{"formula": "argyrodite Li6PO5Cl", "xc": "r2SCAN0", "calculated E_gap [eV]": 8.51}
{"formula": "beryllium mercury selenide (BeHg4Se5)", "sg": "I-4, no. 82", "xc": "PBEsol", "arithmetic mean of the Voigt and Reuss shear moduli [GPa]": 18.57, "Young's modulus E in the Hill approximation [GPa]": 50.13, "elastic tensor component C11 [GPa]": 74.64, "elastic tensor component C12 [GPa]": 42.14, "elastic tensor component C13 [GPa]": 48.57, "elastic tensor component C33 [GPa]": 71.69}
{"formula": "Ba2ZnPBi", "sg": "Cmc21", "xc": "PBEsol", "density of states N(E) averaged over approximately E_F ± 0.2 eV [states/eV per atom]": 0.337}
{"formula": "cubic BaTiO3", "sg": "Pm-3m, no. 221", "case": "ε_biax = -0.8% in the (001) plane", "xc": "LDA", "electron band mass [m_0]": 0.56, "measured": "unstrained BaTiO3 (P4mm): electron mass 6.5 m_e"}
{"formula": "Al3SbAs2", "sg": "P-3m1, no. 164", "case": "P3m1 chemical order, 17% hetero-pairs", "xc": "r2SCAN", "density of states N(E) averaged over approximately E_F ± 0.4 eV [states/eV per atom]": 0.281, "relative energy taking the P-3m1 atomic ordering with 33% unlike-species pairs as zero [meV atom⁻¹]": 5.498}
{"formula": "cesium manganese iron oxide (CsMnFeO6)", "sg": "P-31m, no. 162", "xc": "PBEsol", "remark": "not the ground state; doubtful", "net magnetization [Bohr magnetons per atom]": 0.33}
{"formula": "potassium sodium tantalum oxide (KNaTa2O6)", "sg": "Amm2, no. 38", "case": "ε_biax = +1.5% in the (100) plane", "xc": "PBEsol", "lattice parameter along the a axis [angstrom]": 7.883, "b [angstrom]": 5.698, "unit-cell parameter c [angstrom]": 5.698, "ρ [g/cm^3]": 6.746, "shortest K–neighbor distance in the first coordination shell [angstrom]": 2.770, "first-shell K bond distance (max.) [angstrom]": 2.928}
{"formula": "CsCl-type CdTe", "xc": "PBEsol", "density of states N(E) averaged over approximately E_F ± 0.2 eV [states/eV per atom]": 0.713, "average electron speed at the Fermi level [10⁵ m/s]": 7.850}
{"formula": "beta-tridymite SiO2", "sg": "P63/mmc, no. 194", "case": "+2.4% [1-100]/[0001] shear strain", "xc": "HSE06", "calculated E_gap [eV]": 7.18, "measured": "unstrained SiO2 (phase not stated): band gap 9.0 eV (300 K)"}
{"formula": "K2Li4Ac2BiSb3", "sg": "Cm, no. 8", "xc": "HSE06", "calculated direct gap E_g,dir [eV]": 1.137}
{"formula": "Ga3Al2N4P", "sg": "R3m, no. 160", "xc": "vdW-DF2", "calculated E_gap [eV]": 0.00}
{"formula": "intermetallic PdNi2Al", "sg": "P4/mmm, no. 123", "xc": "PBEsol", "formation energy from the elements [eV per atom]": -0.48}